Simulation summary

Mo(CO)6 adsorbed on Si-terminated hexagonal MoSi2(10-11); rev-vdW-DF2; Mo–C bond length in the adsorbate: 2.06 Å; C–O bond length in the adsorbate: 1.15 Å